Computed values

## substrate-free film of 5 cation planes cleaved parallel to (111) from a rhombohedral HfO2 crystal (R3), Miller indices based on a 5.1 × 5.1 × 5.1 Å unit cell, F⁻ adsorption on the positive face and F-for-O substitution on the negative face, 1 of each per 44 Å² surface cell
r2SCAN+rVV10 results
remark: not checked against measurements; it may have no barrier to the lower form; rough, as the bare film leaves this phase; only metastable
per-pair energy of placing charges on the bare film's surfaces by reaction with HF and elimination of H2O (negative means energetically favourable): -2.527 eV

## isolated slab with 2 metal-atom layers built from bulk ferroelectric Pca21 Hf0.5Zr0.5O2 in the (001) orientation, polar axis along c, alternating Hf and Zr planes, 2 H2O adsorbed per 26 Å² surface cell on each side
one-shot HSE06 on r2SCAN+rVV10 orbitals and geometries results
remark: the same calculation in r2SCAN+rVV10 missed its lab check; includes the effect of the field from its faces' net charge; it may have no barrier to the lower form; rough, as the bare film leaves this phase; only metastable
integral adsorption energy per H2O, starting from the uncovered film (negative for exothermic uptake): -0.963 eV

## a free-standing (100) film of 8 cation layers cut from tetragonal (P42/nmc) ZrO2, indexed on a 3.6 × 3.6 × 5.2 Å cell, with 1 HF taken up on each face per 37 Å² cell
PBEsol on r2SCAN+rVV10 geometries results
remark: not checked against measurements; rough, as the bare film leaves this phase
integral adsorption energy per HF, starting from the uncovered film (negative for exothermic uptake): -1.795 eV